DFT results

- monoclinic BaSrRh4Ge4 (No. 12), neutral germanium vacancy (VGe) (site 1 of 2), 30-atom host supercell, chemical potentials taken from the elemental phases: PET-OMat-S (machine-learned potential) E_f 2.4 eV
- monoclinic Au2P3 (No. 12), neutral phosphorus vacancy (VP) (3-fold site), Au-rich environment, 30 atoms per supercell: GGA-PBE (remark: doubtful: it includes the strain energy of another functional's geometry) E_f 1.4 eV
- AlB2-type HfB2 (P6/mmm), neutral B vacancy, 24-atom cell, Hf-rich: GGA-PBE (remark: doubtful: it includes the strain energy of another functional's geometry) E_f 2.1 eV
- CsCl-type CoAl, neutral cobalt vacancy (VCo), Co-rich environment, 32 atoms per supercell: GGA-PBE E_f 1.3 eV
- cubic Cs2FeCdC6N6 (No. 225), neutral cesium vacancy (VCs), 32-atom host supercell, chemical potentials taken from the elemental phases: PET-OMat-S (machine-learned potential) E_f 3.0 eV
- tetragonal La2MnFeSi2 (No. 115), neutral manganese vacancy (VMn), 24-atom host supercell, chemical potentials taken from the elemental phases: GGA-PBEsol (remark: doubtful: it includes the strain energy of another functional's geometry) E_f 1.1 eV
- trigonal Hf2TiCN2 (No. 156), neutral nitrogen vacancy (VN) (site 1 of 4), 36-atom host supercell, chemical potentials taken from the elemental phases: GGA-PBE E_f 2.9 eV
- fcc Ni, neutral nickel interstitial (Ni_i), 27-atom host supercell, chemical potentials taken from the elemental phases: PET-OMat-S (machine-learned potential) E_f 5.7 eV
- orthorhombic Hf2TiSnO8 (No. 71), neutral oxygen vacancy (VO) (next to 2 Hf and 1 Sn), 24-atom host supercell, chemical potentials taken from the elemental phases: GGA-PBEsol E_f 4.7 eV
- rhombohedral Sb2Te3 (No. 166), neutral antimony vacancy (VSb), biaxially strained by +2% in the (0001) plane, supercell of 35 atoms, tellurium-rich: PBE+D3 E_f 1.3 eV
- monoclinic YSc2N3 (No. 10), neutral yttrium-on-scandium antisite (YSc) (site 1 of 3), 24-atom host supercell, chemical potentials taken from the elemental phases: GGA-PBEsol E_f 0.4 eV
- mitrofanovite Pt3Te4, neutral platinum vacancy (VPt) (next to 6 Te), Te-rich environment, 28 atoms per supercell: r2SCAN+SOC (remark: doubtful: it includes the strain energy of another functional's geometry) E_f 1.9 eV
- monoclinic NbSbO5 (No. 9), neutral oxygen vacancy (VO) (next to 2 Sb), 28-atom host supercell, chemical potentials taken from the elemental phases: GGA-PBE E_f 1.9 eV
- monoclinic NbAsP (No. 12), neutral arsenic-on-niobium antisite (AsNb), 36-atom host supercell, chemical potentials taken from the elemental phases: GGA-PBE (remark: doubtful: it includes the strain energy of another functional's geometry) E_f 4.1 eV
- GeSb2Se4, neutral selenium vacancy (VSe) (site 3 of 4) in a sheet, 28-atom host supercell, chemical potentials taken from the elemental phases: vdW-DF-C09 (remark: doubtful: it includes the strain energy of another functional's geometry) E_f 1.8 eV
- monoclinic WMo3Se3Te5 (No. 6), neutral tellurium vacancy (VTe) (site 3 of 5), 24-atom host supercell, chemical potentials taken from the elemental phases: GGA-PBE (remark: doubtful: it includes the strain energy of another functional's geometry) E_f 2.1 eV
- Sn3GeO8 (P2/m), neutral Ge-on-Sn antisite (site 1 of 2), 24-atom cell, from the pure elements: GGA-PBEsol E_f 0.3 eV
- InGa3As4 (Amm2), neutral As vacancy (next to 4 Ga), 32-atom cell, from the pure elements: PET-OMat-S+D3(BJ) (machine-learned potential) E_f 3.2 eV
- rutile ZnF2 (P42/mnm), neutral F interstitial, 24-atom cell, Zn-rich: DFT-LDA (remark: doubtful: it includes the strain energy of another functional's geometry) E_f 4.5 eV
- CuZnO2 (Pmma), neutral Zn vacancy, 32-atom cell, from the pure elements: GGA-PBEsol (remark: doubtful) E_f 1.7 eV
- trigonal ScFeGe (No. 157), neutral germanium vacancy (VGe) (next to 6 Fe and 3 Sc), 27-atom host supercell, chemical potentials taken from the elemental phases: PET-OMat-S (machine-learned potential) E_f 2.6 eV
- trigonal Se (P3221), neutral Se vacancy, 27-atom cell, from the pure elements: DFT-LDA (remark: doubtful: it includes the strain energy of another functional's geometry) E_f 1.5 eV
- trigonal Cd2MgS3 (No. 156), neutral sulfur vacancy (VS) (next to 1 Cd and 3 Mg), 24-atom host supercell, chemical potentials taken from the elemental phases: PBEsol+D3(BJ) (remark: doubtful: it includes the strain energy of another functional's geometry) E_f 4.0 eV
- SeS (C2), neutral S-on-Se antisite (site 1 of 2), 24-atom cell, S-rich: PET-MAD-S 1.6 (machine-learned potential) (remark: doubtful: it relaxed to a cell whose proportions differ from the given one's by over 8%) E_f 0.0 eV